Simulation summary

r2SCAN+rVV10 run on C12H12Br2CdN4O6 (Fdd2) finished: bulk modulus = 15 GPa
r²SCAN run on ZrIrCu2 (I4/mmm) finished: bulk modulus = 186 GPa
r2SCAN+U run on NiPdO3 (Imm2) finished: bulk modulus = 159 GPa
r2SCAN+rVV10 run on K2MnSe2 (Ibam) finished: bulk modulus = 26 GPa
r²SCAN run on BiTiS2 (R-3m) finished: bulk modulus = 73 GPa
r²SCAN run on Ba2Pd3Zn (Pmm2) finished: bulk modulus = 53 GPa
r²SCAN run on Fe2HfSn (Fm-3m) finished: bulk modulus = 131 GPa
r²SCAN run on Ca3ZnO4 (P4/mmm) finished: bulk modulus = 123 GPa
r²SCAN run on ZrNbPd (P4/nmm) finished: bulk modulus = 145 GPa
r²SCAN run on Y5GeP4 (I4/m) finished: bulk modulus = 85 GPa
r²SCAN run on CaRuPtSi2 (I-4m2) finished: bulk modulus = 138 GPa
r²SCAN run on Ca2Cu3ZnAl4 (P-4m2) finished: bulk modulus = 75 GPa